DFT results

We ran RPBE on r2SCAN+rVV10 geometries on isolated Ta atom on a suspended pristine 1H-MoSe$_{2}$ monolayer (remark: not checked against measurements; the top is a crossing of two electronic states; the highest hop lies on one face, not in the crossing; a lower state that displaces an atom of the sheet isn't counted) and found that its barrier to pass through the sheet from its deepest site is 1.61 eV. When a Ga atom (bonded to 5 O; to 6 O without the defect; 2.25 Å from the defect) at an O vacancy (charge 0; the missing O was bonded to 3 Ga; nearest metals Ga at 1.5 Å, Ga at 1.7 Å, Ga at 2.3 Å, Ga at 3.1 Å and Zn at 3.1 Å) in non-crystalline In–Ga–Zn oxide with [In]:[Ga]:[Zn] = 1:4:1 is calculated with LAK on r2SCAN geometries (remark: such values missed their lab check; a learned potential made the glass), the quadrupole coupling C_Q of ⁷¹Ga is -26.2 MHz. We ran RPBE//rev-vdW-DF2 on SiBrCl$_{3}$(ads) → SiBrCl$_{2}$(ads) + Cl(ads) on Si-terminated NbSi$_{2}$(10$\bar{1}$2) (remark: the reactant is unbound in this method, so this means little) and found that its activation barrier from the adsorbed reactant is 0.73 eV. We ran ωB97M-V//r2SCAN+rVV10 on the reaction O-Hf(NEtMe)3* + H2Se → O-Hf(NEtMe)2(SeH)* + HNEtMe (co-reactant's ligand exchange; following O-H* + Hf(NEtMe)4 → O-Hf(NEtMe)3* + HNEtMe; the grafted Hf is bonded to one O and one OH of the surface) on α-cristobalite SiO2(101) with 4.9 single silanols per nm² (1.63 nm² cell) (remark: not checked against measurements) and found that its adsorption energy before reaction (negative if bound) is -0.45 eV and its reaction energy (from the separated reactants to the separated products, at the best site found) is -0.53 eV. We ran rev-vdW-DF2 on the cyclo-C(CH$_{2}$CH$_{3}$)CH$_{2}$CH$_{2}$CH$_{2}$CHCH adsorption structure on Ru(10$\bar{1}$5) and found that its net Bader charge on the adsorbate is -0.27 e, its work function change on adsorption (one adsorbate per 1.35 nm²) is -0.70 eV and its highest harmonic wavenumber of the adsorbate is 3036 cm-1. We ran r2SCAN+rVV10 on one Nb atom on free-standing graphene with a six-atom hole (one ring) whose 6 rim atoms are replaced by O (where it lands) (remark: this method missed its lab check) and found that its distance from the sheet's mid-plane is 0.00 Å. We ran LAK on r2SCAN geometries on a Ga atom (bonded to 4 O; 2.40 Å from the defect) at interstitial H (charge -1; as a hydroxyl; nearest metals Ga at 2.4 Å, Ga at 2.5 Å, Zn at 2.8 Å, Ga at 2.9 Å and Ga at 3.1 Å) in amorphous InGaZnO$_{4}$ (a-InGaZnO$_{4}$) (remark: such values missed their lab check; a learned potential made the glass; metals trap two of the electrons, and in HSE06 such forms are almost never as stable as charge +1) and found that its quadrupole coupling C_Q of ⁷¹Ga is 19.5 MHz. We ran one-shot HSE06 on r2SCAN+rVV10 orbitals and geometries on a vacuum-separated ZrO$_{2}$ (111) slab containing 5 cation planes and constructed from the non-centrosymmetric orthorhombic structure (space group Pca2_1) (polar c axis, -3% in-plane biaxial strain, 1 OH⁻ on the P+ face and 1 H⁺ on the P− face per 43 Å²) (remark: not checked against measurements; rough, as the bare film leaves this phase) and found that its energy change from the bare film (per pair of charges put on the faces, taking up H2O, negative if favorable) is -1.111 eV. When the gas-phase reaction ZnCl(iPr-amd) → ZnCl + iPr-amd (iPr-amd: N,N'-diisopropylacetamidinato) is calculated with ωB97M(2)//PBE0-D3(BJ) (remark: not checked against measurements), the bond dissociation enthalpy at 298 K is 379.7 kJ/mol. When polar orthorhombic (Pca21) ZrO2 with Ga on 6.25% of the cation sites and compensating vacancies on 1.56% of the O sites ((001) film at 0% biaxial strain, one quasi-random Zr30Ga2O63 cell) is calculated with LDA (remark: not checked against measurements), the mean static permittivity (at fixed strain) is 28.3, the static permittivity normal to the film (at fixed strain) is 35.9, the mean optical permittivity is 5.42, the static permittivity along the long axis a (at fixed strain) is 21.4, the static permittivity along b (at fixed strain) is 27.7 and the static permittivity along the polar axis c (at fixed strain) is 35.9. When the reaction NH3(g) → NH2* + H* (dissociative adsorption; NH2 goes to the Ga atom and H to the N atom) at two bonded surface atoms (bare Ga and bare N) on clean (10$\bar{1}$0) face of GaN (A = 1.32 nm² per surface cell) is calculated with r2SCAN+rVV10 (remark: this method missed its lab check on barriers), the activation barrier (from the adsorbed state) is 0.85 eV and the transition-state energy (relative to the separated reactants) is -0.81 eV. We ran ωB97M-V without VV10//ωB97X-D3(BJ) on gaseous GeH3I (name: iodogermane) and found that its dipole moment is 1.67 D.